Ga5P2Bi3 [Imm2, No. 44], -4.5% biaxial strain parallel to (100), zero out-of-plane strain
functional: PBE
E_strained − E_unstrained: 44.12 meV atom⁻¹
mean in-plane normal stress in the tension-positive convention: -6.001 GPa